Task: estimate the DD-RSH-CAM result for Cs2NaAuF6 (I4/mmm).
Answer: calculated energy gap between occupied and unoccupied states 6.391 eV